With r2SCAN+rVV10, we obtain for a shorted FeCAP made of (001)-oriented Pca21 Hf$_{0.5}$Zr$_{0.5}$O$_2$ and Mo(110) electrodes (8 cation planes thick, ordered alloy, at +2% biaxial strain, bcc Mo strained to fit the film, abrupt single-domain model, polarization counted from cubic fluorite, at the interface that the polarization points away from) (remark: not checked against measurements) an interfacial Zr–Mo contact density (Zr in the film, Mo in the electrode) of 13.3 per nm², a closest Zr(film)···Mo(electrode) contact of 2.93 Å and an average length of interfacial contacts between Zr atoms of the film and Mo atoms of the electrode of 3.40 Å.